Calculations on BiGa2P in I-42d with HSEsol yield a computed smallest valence-to-conduction band gap at the same k-point of 0.595 eV.

With AM05, we obtain for TiV2N in P4/nmm an electronic DOS in a window of about ±0.2 eV centered on the Fermi energy of 0.768 states/eV per atom.